Compound, Case, Functional, Remark, Result
"hydroxylated (101) surface of α-cristobalite SiO2, 4.9 OH nm⁻², all single silanols", "reaction O-HfBr3* + H2S → O-HfBr2(SH)* + HBr (co-reactant's ligand exchange; following O-H* + HfBr4 → O-HfBr3* + HBr; the grafted Hf is bonded to one O and one OH of the surface), in-plane supercell area 1.63 nm²", transition-state theory on r²SCAN+rVV10, this method missed its lab check on barriers; the products lie above the transition state, "log10 of the rate of crossing the barrier in s⁻¹ (from the gas at 1 Torr, per free site, 100 °C) -4.3; log10 of the rate of crossing the barrier in s⁻¹ (from the gas at 1 Torr, per free site, 200 °C) -3.1; log10 of the rate of crossing the barrier in s⁻¹ (from the gas at 1 Torr, per free site, 300 °C) -2.3; log10 of the rate of crossing the barrier in s⁻¹ (from the gas at 1 Torr, per free site, 400 °C) -1.7; log10 of the rate constant of crossing the barrier in s⁻¹ (from the adsorbed state, 100 °C) 0.1; log10 of the rate constant of crossing the barrier in s⁻¹ (from the adsorbed state, 200 °C) 2.5"
amorphous Ga-Zn mixed oxide with a molar Ga-to-Zn ratio of 2:1, "Ga atom (bonded to 4 O; 3.70 Å from the defect) at an O vacancy (charge 0; the missing O was bonded to 2 Ga and 2 Zn; nearest metals Ga at 1.4 Å, Ga at 1.6 Å, Zn at 2.1 Å, Zn at 2.6 Å and Ga at 3.4 Å)", HSE06 on r²SCAN geometries, such values missed their lab check; a learned potential made the glass, quadrupole coupling C_Q of ⁷¹Ga 31.0 MHz